Calculated properties

| compound | space group | system | measured | method | calculated electronic band gap [eV] |
|---|---|---|---|---|---|
| PtMn2Ge | P4/mmm | -1.2% uniaxial strain along [100] | - | HSE06 hybrid DFT | 0.00 |
| VRuGa | I4mm | - | - | r²SCAN+rVV10 | 0.00 |
| orthorhombic barium silicide | - | +1.6% biaxial strain in the (010) plane | unstrained BaSi2 (orthorhombic, BaSi2 type, Pnma): band gap = 1.3 eV (300 K, indirect; one of two listed values) | WC | 0.84 |
| KNaS | P4/nmm | - | - | B3PW91 | 3.17 |
| ordered MgSn0.5Si0.5O3 | C2/m | - | - | HSE06 hybrid DFT | 4.70 |
| BaCuIn3 | I-4m2 | - | - | HSE06 hybrid DFT | 0.00 |
| ordered Mg0.2Cd0.4Hg0.4Te | R3m | +2% biaxial strain in the (0001) plane, other dimensions held | - | DFT (PBEsol) | 0.00 |
| InAg2NaCl6 | R3 | -1.5% biaxial strain in the (0001) plane | - | r2SCAN meta-GGA | 2.39 |
| ordered CuGaSe0.5Te1.5 | C2 | -3.6% biaxial strain in the (001) plane, other dimensions held | - | DFT (PBEsol) | 0.53 |
| RuNbZrC | P6_3mc | - | - | HSE06 hybrid DFT | 0.00 |
| ordered NaGaS0.5Se1.5 | C2 | - | - | HISS | 3.56 |
| NbTa2LiO8 | Cm | - | - | DD-r²SCANH | 4.78 |